{"formula": "reaction TeO2Br(g) + e⁻ → TeO2⁺(g) + Br⁻(g) + e⁻", "xc": "B2GP-PLYP-D3(BJ)//ωB97X-D3(BJ)", "remark": "not checked against measurements", "thermochemical threshold Eth(0 K) [eV]": 8.17}